Computed values

Zn2Ge2As3P in C2 | BLYP | mixing enthalpy with respect to I-42d ZnGeAs2 and I-42d ZnGeP2 4.042 meV/atom